Simulation summary

Crystal, Symmetry, System, Functional, Remark, Result
second transition state in the aqueous cleavage of the Si-O bond of Si(CH3)3-OSi(OH)3 (a cluster model of a silylated oxide or low-k film) by F⁻ with NH4⁺, -, "3 further explicit waters, etchant at 1 mol/L, its parts already together, associative path; at this point: Si-O breaks", B3LYP-D4/C-PCM, -, Si–O distance to the leaving group 2.332 Å; modulus of the imaginary frequency ω_i 92 cm⁻¹
Nb on Hf's site beside a vacancy of S in free-standing monolayer 1T-HfS2, -, -, r2SCAN+rVV10, "depends on the cell's size; a lower bound, as the guest's own compounds aren't counted; not checked against measurements", "defect formation energy in the neutral charge state, Hf-rich limit, bulk bcc Nb as the Nb reservoir 3.03 eV; defect formation energy in the neutral charge state, S-rich limit, bulk bcc Nb as the Nb reservoir 0.42 eV"
"model native oxide of Mo: a-MoO3, 4.1 OH nm⁻²", -, "MoCl5 adsorbed on a full inhibitor layer of butanethiol (bound by BuSH + OH* → C4H9S* + H2O; 4.1 per nm²), less one molecule per cell,, 1.46 nm² cell, gas at 10 Pa", transition-state theory on rev-vdW-DF2//r2SCAN+rVV10, not checked against measurements; one patch of a glass that a learned potential made; with estimated vibrations, "log10 θ_eq of the intact molecule at 400 °C, neglecting reactions -8.4"
"surface reaction Ti(NH3)I2_ads → Ti(NH3)I_ads + I_ads on TiN(100), N/Ti termination", -, -, harmonic transition-state theory on RPBE//rev-vdW-DF2, -, decadic logarithm of the forward rate coefficient in s⁻¹ at 200 °C 5.6; decadic logarithm of the forward rate coefficient in s⁻¹ at 300 °C 7.0; decadic logarithm of the forward rate coefficient in s⁻¹ at 400 °C 8.0
charge-compensated Al/Sc co-doped polar orthorhombic ZrO2 (Pca2_1) with Al on 3.12% and Sc on 3.12% of cation sites and vacancies on 1.56% of O sites, -, "stress-free, one quasi-random Zr30AlScO63 cell, single domain, axis 1 the long one and 3 along the polarization as counted from fluorite", r²SCAN, not checked against measurements, piezoelectric stress coefficient e33 -1.32 C/m2; piezoelectric stress coefficient e31 -1.83 C/m2; piezoelectric stress coefficient e32 -1.78 C/m2; piezoelectric stress coefficient e15 -0.30 C/m2; piezoelectric stress coefficient e24 0.82 C/m2
atomic oxygen adsorbed on the silicon-terminated (110) surface of Mo3Si, -, "1.5 O atoms/nm², most stable site", rev-vdW-DF2, -, maximum displacement of the host atoms 0.18 Å; lattice distortion energy of the host 0.16 eV
reaction Ir(MeCp)(cod)* → Ir(cod)* + (MeCp)* on Ir(111), -, "cod: 1,5-cyclooctadiene", RPBE//rev-vdW-DF2, "the saddle is mainly another motion than the bond's breaking; the reactant is unbound in this method, so this means little", reaction barrier measured from the adsorbed reactant 1.23 eV
4H-SiC, "P63mc, No. 186", "Ti–vacancy defect pair (Ti_Si–V_Si), 4H polytype, charge -2, spin 1, on the hexagonal site of Si and the quasi-cubic site of Si, about Cs symmetry", HSE, such values missed their lab check; not corrected for spin contamination; values under 150 MHz may be the supercell's, spin-spin dipolar zero-field splitting parameter D 1958 MHz; absolute value of the rhombic ZFS parameter E (spin-spin part) 18 MHz
gaseous LaF2, -, name: lanthanum difluoride, binary-encounter-Bethe (BEB) theory on Hartree-Fock orbitals with an ωB97M-V threshold, not checked against measurements; Hartree-Fock's electronic state may differ from DFT's, peak electron-impact total ionization cross section (TICS) 7.23 Å²; electron energy at the ionization cross section maximum 78 eV
first transition state in the aqueous oxidation of the Si-Si bond of Si(SiH3)(OH)2-SiH3 (a cluster model of silicon) by H2O2 with H3O⁺, -, "3 further explicit waters, etchant at 1 mol/L, its parts already together, multistep oxidation; at this point: Si-O forms and H transfer", ωB97M-V/SMD//B3LYP-D4, -, Wiberg bond order between the central Si and the leaving Si 0.94; central Si atomic charge (IAO) 1.00 e; partial charge on the leaving silicon from intrinsic atomic orbital analysis 0.37 e; WBI of the forming Si–O bond 0.40
"Ce:HfO2 in the non-polar Pbcn phase, 6.25% Ce on cation sites", -, "clamped to the polar phase's (111) plane at +3% biaxial strain, in its own lowest orientation, one quasi-random Hf30Ce2O64 cell", r2SCAN+rVV10, not checked against measurements, "smallest pseudocubic lattice constant 5.043 Å; pseudocubic lattice parameter b_pc, with a_pc ≤ b_pc ≤ c_pc 5.232 Å; longest edge of the pseudocubic cell 5.569 Å"
gas-phase reaction GaMe3(NH2Me) → GaMe3 + MeNH2, -, -, PBE0-D3(BJ), -, "d_reactant(Ga-N), leaving ligand 2.171 Å; total Mayer-Wiberg bond order to the leaving ligand 0.39; relaxed bond force constant k_relaxed for the bond that dissociates 74 N/m; net Bader charge on the leaving group in the reactant 0.11 e; electronic dissociation energy to frozen fragments 101 kJ/mol"
aqueous-phase reaction between HBr and Te(GeH3)(GeH2OH) forming TeH(GeH3) and GeH2Br(OH), -, "undissociated molecules at 1 mol/L in pure water, no explicit solvent", DLPNO-CCSD(T)/CBS//B3LYP-D4 plus ωB97M-V/SMD solvation, checked against only a few measurements, Gibbs free energy of reaction at 25 °C -24.4 kJ/mol
a shorted capacitor of wurtzite GaN (0001) between O-ended IrO2(101) electrodes, -, "8 cation planes thick, rutile IrO2 strained to fit the film, single domain", RPBE on r2SCAN+rVV10 geometries, the same calculation in r2SCAN+rVV10 missed its lab check; the electrode is strained by up to 5.6%; an interface reacted; includes any change in the interface's bonding, change in electron Schottky barrier height on polarization reversal (P away from minus toward the electrode) -0.61 eV
gas-phase dissociative ionization e⁻ + n-C3F7OCF=CF2 → n-C3F7⁺ + CF2CFO + 2 e⁻, -, parent molecule: perfluoro(propyl vinyl ether), ωB97M-V//ωB97X-D3(BJ), -, thermochemical reaction threshold ΔE(0 K) 11.21 eV
Si dangling bond back-bonded to two Si and one O near the interface of the HfO2/SiO2/Si(001) stack, -, "0.6 Å into the Si from interface 1, the upper (001) face of Si against SiO2, total charge 0, reaction: Si-H + H′2 → Si-H′ + HH′", RPBE + transition-state theory with a kT/h prefactor, "one path at one site in one model; more than one step, with one saddle converged; the same calculation in HSE06 missed its lab check", base-10 logarithm of the zero-point-corrected forward rate in s⁻¹ at 125 °C -7.9; base-10 logarithm of the zero-point-corrected forward rate in s⁻¹ at 400 °C 0.8; zero-point-corrected log10 of the reverse reaction rate in s⁻¹ at 125 °C -15.2; zero-point-corrected log10 of the reverse reaction rate in s⁻¹ at 400 °C -3.5